Simulation summary

## sandwich of non-crystalline HfO₂ between TiN(001) slabs (oxygen content raised by 5.2 atoms per nm²), Hf atom (bonded to 6 O at 1.96 to 2.20 Å and 1 N at 2.57 Å; 2.1 Å from the defect's centre; 2.5 Å into the amorphous HfO2 from the electrode's outer plane) at an O vacancy (2.1 Å into the amorphous HfO2 from the electrode's outer plane) in a stack
r²SCAN ΔSCF results
remark: atoms' shifts narrowly missed their lab check; one small model of the interface; the stack has a lower, rebuilt form; includes a wider rearrangement of the stack; atoms move off their sites; the oxide's binding energies are probably too high
Hf 4f binding energy relative to gas-phase HfF₄ (solid referenced to the Fermi level, gas to the vacuum level): -8.90 eV